Computed values

cubic Au3 Bi4 Nd3(100) [I4̄3d], terminated by a half-occupied layer of Nd₂Au₂ over 2 Bi by r2SCAN+rVV10 => specific surface energy 1.14 J/m2
scheelite-type ThGeO₄(001), terminated by 2 O over ThGe by r²SCAN => specific surface energy 1.08 J/m2
EuAuAs [P63/mmc], (10-10) surface, ending in AuAs over 2 Eu by r²SCAN => specific surface energy 1.13 J/m2
orthorhombic F1 H1 Mg1 O1(001) [Pnma], terminated by H over a half-occupied layer of F, O and 2 Mg by r²SCAN => specific surface energy 0.59 J/m2
tetragonal ordered CoGa₀.₅Al₀.₅(001) [P4/mmm], terminated by a half-occupied layer of Co over GaAl by r²SCAN => specific surface energy 2.60 J/m2
tetragonal Ca5 Si3(101) [I4/mcm], terminated by a half-occupied layer of Ca over Ca and Si by r²SCAN => specific surface energy 0.92 J/m2
orthorhombic Ge4 Nb3 Sc2(010) [Pnma], terminated by Ge over Sc by r²SCAN => specific surface energy 1.65 J/m2
triclinic Nb1 O6 Sb1 Ti1(001) [P1̄], terminated by a half-occupied layer of Sb over 2 O by r²SCAN => specific surface energy 0.47 J/m2